r²SCAN with semicore states run on amorphous InGaZnO4, O atom (bonded to 2 Ga and 1 Zn at 1.84 to 2.03 Å), defect-free, quenched sample 8 (remark: such values missed their lab check; a learned potential made the glass) finished: quadrupole coupling C_Q of ¹⁷O = -3.46 MHz